Simulation summary

With LDA, we obtain for 1T-platinum disulfide (+3% isotropic strain within the (10-10) plane) an E_strained − E_unstrained of 12.03 meV/atom and an average in-plane normal stress (+ tensile, − compressive) of 3.850 GPa.
Calculations on CdGaAsS (space group R3m, rhombohedral) (+2% isotropic strain within the (0001) plane) with PET-OMAD-S+D3(BJ) (machine-learned potential) yield an E_strained − E_unstrained of 6.865 meV/atom and an average in-plane normal stress (+ tensile, − compressive) of 2.372 GPa.
Calculations on orthorhombic tridymite (silica) (space group C222_1, orthorhombic) ([001] axis strained by -3%, remaining dimensions unchanged) with non-SCC DFTB (tight binding) yield an E_strained − E_unstrained of 2.412 meV/atom and a uniaxial stress σ (positive in tension) of -1.949 GPa.
Calculations on BaSb2Al2O7 (space group R32, rhombohedral) (+1.2% [11-20] uniaxial strain) with PET-OMat-S (machine-learned potential) yield an E_strained − E_unstrained of 0.729 meV/atom and a uniaxial stress σ (positive in tension) of 1.093 GPa.
With PBEsol, we obtain for gallium monoxide (space group Immm, orthorhombic) (+1.5% isotropic strain within the (001) plane) an E_strained − E_unstrained of 3.691 meV/atom and an average in-plane normal stress (+ tensile, − compressive) of 3.469 GPa.
With PET-OMAD-S (machine-learned potential), we obtain for LuMo5 (space group P4/mmm, tetragonal) (-0.5% [100] uniaxial strain) an E_strained − E_unstrained of 0.312 meV/atom and a uniaxial stress σ (positive in tension) of -1.232 GPa.
With vdW-DF-cx, we obtain for ZnSe (space group P3m1) (+3% biaxial strain in the (0001) plane) an E_strained − E_unstrained of 14.20 meV/atom and an average in-plane normal stress (+ tensile, − compressive) of 3.157 GPa.
Calculations on ordered Hg0.4Zn0.6Se0.8Te0.2 (space group R3m, rhombohedral) (-1% isotropic strain within the (0001) plane) with SevenNet-l3i5+D3(BJ) (machine-learned potential) yield an E_strained − E_unstrained of 1.437 meV/atom and an average in-plane normal stress (+ tensile, − compressive) of -0.879 GPa.
Calculations on GaAl2N3 (space group Imm2, orthorhombic) (-0.75% [001] uniaxial strain) with r2SCAN yield an E_strained − E_unstrained of 0.353 meV/atom and a uniaxial stress σ (positive in tension) of -1.409 GPa.
With SevenNet-0 (machine-learned potential), we obtain for IrO2 (space group P42/mnm) (+3% uniaxial strain along [001], other dimensions held) an E_strained − E_unstrained of 13.98 meV/atom and a uniaxial stress σ (positive in tension) of 13.09 GPa.
With PBEsol, we obtain for ordered Mg0.5Zn0.5BeS2 (space group P-42m, tetragonal) (+1% isotropic strain within the (001) plane) an E_strained − E_unstrained of 1.135 meV/atom and an average in-plane normal stress (+ tensile, − compressive) of 1.038 GPa.
Calculations on V2TaSn (space group Cmcm, orthorhombic) (-1.5% isotropic strain within the (001) plane) with PET-OMat-S (machine-learned potential) yield an E_strained − E_unstrained of 6.656 meV/atom and an average in-plane normal stress (+ tensile, − compressive) of -4.449 GPa.
With SCAN, we obtain for AlBNP (space group P3m1, trigonal) (-2% [1-100] uniaxial strain) an E_strained − E_unstrained of 5.508 meV/atom and a uniaxial stress σ (positive in tension) of -7.639 GPa.
Calculations on ordered Cu2Sn0.5Si0.5S3 (space group Cm, monoclinic) (-1.2% isotropic strain within the (001) plane) with r2SCAN yield an E_strained − E_unstrained of 2.553 meV/atom and an average in-plane normal stress (+ tensile, − compressive) of -1.840 GPa.
With rVV10, we obtain for orthorhombic Sb2Se3 (space group Pnma) (-3% biaxial strain in the (100) plane) an E_strained − E_unstrained of 10.81 meV/atom and an average in-plane normal stress (+ tensile, − compressive) of -2.000 GPa.
With vdW-DF-cx, we obtain for CaLaPd2As2 (space group P-3m1, trigonal) (+3.6% [11-20] uniaxial strain) (remark: doubtful) an E_strained − E_unstrained of 9.475 meV/atom.
With LDA, we obtain for Li2CdI4 (space group P-42m, tetragonal) (+2.4% isotropic strain within the (001) plane) an E_strained − E_unstrained of 1.403 meV/atom and an average in-plane normal stress (+ tensile, − compressive) of 0.260 GPa.
Calculations on CsY2TlSe4 (space group P-6m2, hexagonal) ([0001] axis strained by +1%, remaining dimensions unchanged) with r2SCAN yield an E_strained − E_unstrained of 0.711 meV/atom and a uniaxial stress σ (positive in tension) of 0.736 GPa.
Calculations on Sn2Ge7Si3 (space group P3m1, trigonal) (+4.5% shear deformation between [1-100] and [11-20]) with PBEsol yield an E_strained − E_unstrained of 5.383 meV/atom and a tangential stress of 1.450 GPa.
Calculations on Sr3PbSe4 (space group P4/mmm) (+1% biaxial strain in the (001) plane) with PBEsol yield an E_strained − E_unstrained of 2.197 meV/atom and an average in-plane normal stress (+ tensile, − compressive) of 1.163 GPa.
With SevenNet-l3i5 (machine-learned potential), we obtain for La2Fe2Al2C (space group C2/m, monoclinic) (+0.8% isotropic strain within the (001) plane) an E_strained − E_unstrained of 1.145 meV/atom and an average in-plane normal stress (+ tensile, − compressive) of 1.236 GPa.
With PBEsol, we obtain for fergusonite lanthanum niobate (space group C2/c, monoclinic) (-1.2% isotropic strain within the (001) plane) an E_strained − E_unstrained of 1.977 meV/atom and an average in-plane normal stress (+ tensile, − compressive) of -1.977 GPa.
With SevenNet-0 (machine-learned potential), we obtain for ordered Ga0.75Al0.25P0.5Sb0.5 (space group Cmm2, orthorhombic) (+4.5% [001] uniaxial strain) an E_strained − E_unstrained of 8.140 meV/atom and a uniaxial stress σ (positive in tension) of 2.403 GPa.
With r2SCAN, we obtain for Cd3Zn3S2Te4 (space group P3m1, trigonal) (+3.38% shear deformation between [1-100] and [0001]) an E_strained − E_unstrained of 1.523 meV/atom and a tangential stress of 0.506 GPa.
Calculations on ordered SrSe0.8Te0.2 (space group Immm, orthorhombic) (+3.6% [001] uniaxial strain) with PET-OMat-S (machine-learned potential) yield an E_strained − E_unstrained of 6.995 meV/atom and a uniaxial stress σ (positive in tension) of 1.914 GPa.
With LDA, we obtain for 3R-tungsten disulfide (+3.6% shear deformation between [11-20] and [1-100]) an E_strained − E_unstrained of 7.076 meV/atom and a tangential stress of 3.728 GPa.
Calculations on A15 Nb3Ge (space group Pm-3n) (+1.5% uniaxial strain along [001]) with WC (remark: doubtful) yield an E_strained − E_unstrained of 0.679 meV/atom.
With r²SCAN+D4, we obtain for calcium oxide (+3.6% shear deformation between [110] and [001]) an E_strained − E_unstrained of 4.415 meV/atom and a tangential stress of 2.872 GPa.
With PBEsol, we obtain for GeSi5 (space group Imm2, orthorhombic) (-2.25% [010] uniaxial strain) an E_strained − E_unstrained of 5.185 meV/atom and a uniaxial stress σ (positive in tension) of -3.627 GPa.
Calculations on beta-germanium nitride (space group P6_3/m, hexagonal) (-1% isotropic strain within the (10-10) plane) with PBEsol yield an E_strained − E_unstrained of 2.672 meV/atom and an average in-plane normal stress (+ tensile, − compressive) of -3.490 GPa.
With r2SCAN, we obtain for half-Heusler TiPdGe (+1.5% isotropic strain within the (110) plane) an E_strained − E_unstrained of 5.614 meV/atom and an average in-plane normal stress (+ tensile, − compressive) of 3.502 GPa.
Calculations on RbBa2TaO5 (space group Immm, orthorhombic) (-0.8% isotropic strain within the (010) plane) with r²SCAN+D3(BJ) yield an E_strained − E_unstrained of 1.504 meV/atom and an average in-plane normal stress (+ tensile, − compressive) of -1.728 GPa.